Calculated properties

Q: What does r²SCAN give for Nb6Mg3O11 (P-3m1)?
A: The electrons per atom (filled shells, Nb 4d) is 3.3, the band centre from the valence band top (filled shells, Nb 4d) is -3.25 eV, the electrons per atom (filled shells, O 2p) is 5.1 and the band centre from the valence band top (filled shells, O 2p) is -5.34 eV.

Q: What does r²SCAN give for Pd3YGe2 (C2/m)?
A: The electrons per atom (filled shells, Ge 4p) is 2.9 and the band centre from the Fermi level (filled shells, Ge 4p) is -3.54 eV.

Task: estimate the r²SCAN result for SnZn3Ir2Ca2 (Cm).
Answer: electrons per atom (filled shells, Ir 5d) 8.6, band centre from the Fermi level (filled shells, Ir 5d) -2.37 eV, electrons per atom (filled shells, Zn 3d) 10, band centre from the Fermi level (filled shells, Zn 3d) -7.21 eV, electrons per atom (filled shells, Sn 5s) 1.6 and band centre from the Fermi level (filled shells, Sn 5s) -7.81 eV

Task: estimate the r²SCAN result for Sn5P6O24 (R-3).
Answer: electrons per atom (filled shells, Sn 5s) 0.9, band centre from the valence band top (filled shells, Sn 5s) -6.10 eV, electrons per atom (filled shells, Sn 5p) 0.9, band centre from the valence band top (filled shells, Sn 5p) -5.58 eV, electrons per atom (filled shells, P 3p) 1.0 and band centre from the valence band top (filled shells, P 3p) -5.37 eV

Task: estimate the r²SCAN result for TaEuBa2O6 (R-3).
Answer: electrons per atom (filled shells, Ta 5d) 2.4, band centre from the valence band top (filled shells, Ta 5d) -3.74 eV, electrons per atom (filled shells, O 2p) 5.0 and band centre from the valence band top (filled shells, O 2p) -2.29 eV

Task: estimate the r2SCAN+rVV10 result for PdSe8Cl2 (Pbca).
Answer: electrons per atom (filled shells, Pd 4d) 8.9, band centre from the valence band top (filled shells, Pd 4d) -2.11 eV, electrons per atom (filled shells, Se 4p) 4.0, band centre from the valence band top (filled shells, Se 4p) -2.99 eV, electrons per atom (filled shells, Cl 3p) 5.5 and band centre from the valence band top (filled shells, Cl 3p) -2.55 eV

Q: What does r2SCAN+U give for K2FeC2O6 (C2/m)?
A: The electrons per atom (filled shells, O 2p) is 4.9 and the band centre from the valence band top (filled shells, O 2p) is -4.37 eV.

Task: estimate the r²SCAN result for Sr2BiGaO6 (P21/c).
Answer: electrons per atom (filled shells, Bi 6s) 1.0, band centre from the valence band top (filled shells, Bi 6s) -8.77 eV, electrons per atom (filled shells, Bi 6p) 1.1, band centre from the valence band top (filled shells, Bi 6p) -3.92 eV, electrons per atom (filled shells, Ga 4s) 0.5 and band centre from the valence band top (filled shells, Ga 4s) -5.88 eV

Q: What does r2SCAN+rVV10 give for VCr4Te8 (P-3m1)?
A: The electrons per atom (filled shells, Te 5p) is 4.4 and the band centre from the Fermi level (filled shells, Te 5p) is -2.77 eV.

Task: estimate the r2SCAN+U result for CrMgLu2O6 (P-1).
Answer: electrons per atom (filled shells, O 2p) 5.0 and band centre from the valence band top (filled shells, O 2p) -2.79 eV

Task: estimate the r²SCAN result for AuMnY2C (P4/mmm).
Answer: electrons per atom (filled shells, C 2p) 3.5 and band centre from the Fermi level (filled shells, C 2p) -2.73 eV

Task: estimate the r2SCAN+rVV10 result for C16H20N2O2 (P1).
Answer: electrons per atom (filled shells, N 2p) 3.3 and band centre from the valence band top (filled shells, N 2p) -4.61 eV